Calculated properties

HSE06 hybrid DFT run on β-Ga2O3, Au-on-Ga substitution, in its lowest form at each charge (remark: the supercell may bias an open shell's anisotropy; not checked against measurements) finished: lowest principal value of the elastic dipole (positive if it expands the crystal) (charge +1, Fermi level at the valence band top) = 3.7 eV, middle principal value of the elastic dipole (positive if it expands the crystal) (charge +1, Fermi level at the valence band top) = 5.6 eV, highest principal value of the elastic dipole (positive if it expands the crystal) (charge +1, Fermi level at the valence band top) = 12.0 eV
r2SCAN+rVV10 run on P21/c-phase ZrO2 with 12.5% Ce on cation sites, the dopants filling adjacent cation planes in turn, with the plane normal along the polar phase's b axis, stress-free, Zr28Ce4O64 cell (remark: not checked against measurements) finished: mean optical permittivity = 5.14